{"formula": "TiO", "sg": "Fm-3m", "xc": "DFT (r2SCAN)", "total magnetic moment per atom [μ_B/atom]": 0.00}
{"formula": "BaNi2Cu3", "sg": "P6/mmm", "xc": "DFT (r2SCAN)", "calculated VBM–CBM gap [eV]": 0.00}
{"formula": "Ga3PSe3", "sg": "R3m", "case": "(02-21) surface", "xc": "r2SCAN+rVV10", "remark": "may be polar", "E_surf [J m⁻²]": 0.71}
{"formula": "GaTa4Se8(210)", "sg": "F-43m", "xc": "DFT (r2SCAN)", "E_vac − EF [eV]": 4.46}